First-principles data

compound; space group; case; method; remark; result; experiment
quartz-type germanium dioxide; -; (0001) facet; r2SCAN; -; specific surface energy 0.83 J m-2; -
In2B; P-1; no spin; r2SCAN; -; ΔEf 0.03 eV per atom; -
Co15Ni2Pd; P-31m; double counting: fixed, bands: r2scan, kelvin: 600; r²SCAN+DMFT at 600 K with a fixed double counting, paramagnetic; -; "DMFT-calculated electronic gap of the paramagnet 0.0 eV; DMFT long-time local moment along one axis in the paramagnetic state, maximum over sites 0.78 μ_B; maximum DMFT instantaneous local moment √⟨m_z²⟩ 1.59 μ_B"; -
Mo2SiO5; R32; -; r2SCAN; -; mean atomic volume 11.8 Å^3/atom; -
PbMnO(BO3); Pnma; -; r²SCAN+U+rVV10; -; "shear modulus of elasticity 36.4 GPa; Young's modulus (Y) 94.6 GPa"; -
Mg2BeO3; Pmn2_1; -; r2SCAN; -; "crystal density 3.42 g/cc; energy relative to the most stable decomposition products 48 meV atom⁻¹; cohesive energy of the solid 5.55 eV per atom"; -
TaSe2; P-3m1; no spin; r²SCAN+rVV10; -; ΔEf -0.92 eV per atom; -
Cu3Be2O5; P4_2/mmc; -; r²SCAN+U; -; "crystal density 5.27 g/cc; energy relative to the most stable decomposition products 29 meV atom⁻¹"; -
CrV2O7; C2/c; (5 3 -1) facet; r2SCAN; -; specific surface energy 0.52 J m-2; -
Rb3SbTe4; Pnma; (013) surface; r²SCAN+rVV10; -; specific surface energy 0.32 J m-2; -
ZrTiO4; Pca21; (120) surface; r2SCAN; -; specific surface energy 1.40 J m-2; -
LaRh2; P6/mmm; -; r2SCAN; the magnetic order is undecided; magnetic moment 0.00 μB/atom; -
ScZr3N5; P2_1/m; no spin; r2SCAN; -; ΔEf -1.80 eV per atom; -
B1 zirconium carbide; -; -; r2SCAN; -; "shear modulus of elasticity 171.7 GPa; Young's modulus (Y) 413 GPa"; shear modulus = 170 GPa (single crystal), Young's modulus = 400 GPa (ceramic, typical value)
FeRhSb; F-43m; (111) surface; r2SCAN; -; specific surface energy 1.26 J m-2; -
NbCo2CdP3; P4/nmm; -; r²SCAN+rVV10; -; ΔEf -0.41 eV per atom; -
Sn3GeS4; R3; -; r²SCAN+rVV10; -; "shear modulus of elasticity 8 GPa; Young's modulus (Y) 22 GPa"; -
TiTaMoAu; P4/nmm; -; a learned potential, on a structure that the potential relaxed and DFT didn't; -; "MLIP-relaxed volume (no DFT relaxation) 16.51 Å^3/atom; MLIP formation energy (MLIP-relaxed structure, no DFT relaxation) -0.236 eV per atom; MLIP energy above competing phases (MLIP-relaxed structure, no DFT relaxation) 80 meV atom⁻¹"; -
Co3AuO6; P2_1/c; -; r²SCAN+U; -; ΔEf -0.81 eV per atom; -
ScW2Re2C4; P6_3mc; (0001) facet; r2SCAN; -; specific surface energy 3.23 J m-2; -
Zn3V2N5; Cmc2_1; -; r2SCAN; -; "crystal density 5.33 g/cc; energy relative to the most stable decomposition products 55 meV atom⁻¹; cohesive energy of the solid 4.39 eV per atom"; -
CsPbH3; Pm-3m; -; r²SCAN+rVV10; -; magnetic moment 0.00 μB/atom; -
Ga3TiO6; R-3m; -; r²SCAN+U; the magnetic order is undecided; "maximum on-site magnetic moment 0.24 μ_B; μ_0M_s 0.03 T; Fermi-level spin polarization magnitude 67 %; ferromagnetic stabilization energy relative to the lowest competing magnetic order 0.0 meV per magnetic atom"; -
PdC; P-1; -; r²SCAN+rVV10; -; "crystal density 8.29 g/cc; energy relative to the most stable decomposition products 72 meV atom⁻¹; cohesive energy of the solid 6.01 eV per atom; total DOS at the Fermi energy 0.44 per eV per atom"; -